Computed values

ordered Hf0.75Zr0.25S3, 2D sheet by DFT (PBEsol) → mean nearest-neighbor separation 2.331 Å, thickness d from the bottommost to the topmost atom 5.836 Å, cell parameter a 7.152 Å, unit-cell edge length b 10.10 Å, average distance between Zr and its 8 nearest neighbours 2.617 Å, average distance between Hf and its 8 nearest neighbours 2.600 Å
Ba6SiGeI4 [Fdd2, #43], (010) surface, d_slab = 3.6 Å by DFT (PBE) → mean nearest-neighbor separation 3.266 Å, separation of the film's two opposite outermost atomic planes 1.053 Å, separation of the closest pair of atoms 3.043 Å
PdNiSi2 [P2_1, #4], (100) surface, d_slab = 9.0 Å by r2SCAN meta-GGA → mean nearest-neighbor separation 2.347 Å, separation of the film's two opposite outermost atomic planes 8.017 Å, separation of the closest pair of atoms 2.318 Å
Al2GeSiO7 [Cm, #8], (010) surface, d_slab = 7.8 Å by DFT (PBEsol) → mean nearest-neighbor separation 1.722 Å, separation of the film's two opposite outermost atomic planes 6.897 Å, separation of the closest pair of atoms 1.600 Å
ordered PbSe0.5Te0.5 [R-3m, #166], (11-20) surface, d_slab = 9.0 Å by DFT (PBE) → mean nearest-neighbor separation 2.933 Å, separation of the film's two opposite outermost atomic planes 7.131 Å, separation of the closest pair of atoms 2.879 Å
tetragonal InLiO2, (001) surface, d_slab = 9.3 Å by DFT (PBEsol) → mean nearest-neighbor separation 2.163 Å, separation of the film's two opposite outermost atomic planes 7.040 Å, separation of the closest pair of atoms 2.153 Å
MoB2, slab model of the (11-20) surface, approx. thickness 11 Å, W instead of the outermost Mo by DFT (PBEsol) → mean nearest-neighbor separation 1.940 Å, thickness d from the bottommost to the topmost atom 9.215 Å, distance from a substituent to the closest unsubstituted atom of the slab 2.275 Å
VGeO4 [Cmmm, #65], (100) surface, d_slab = 6.3 Å by DFT (PBEsol) → mean nearest-neighbor separation 1.809 Å, separation of the film's two opposite outermost atomic planes 6.014 Å, separation of the closest pair of atoms 1.736 Å